Calculated properties

Within rev-vdW-DF2, PtF₃ adsorbed on the Pt(111) surface is found to have a shortest Pt(adsorbate)–Pt(surface) bond length of 2.59 angstrom, a nearest-neighbour F_ads–Pt_surf distance of 2.24 angstrom and a longest Pt-F bond length in the adsorbate of 1.99 angstrom.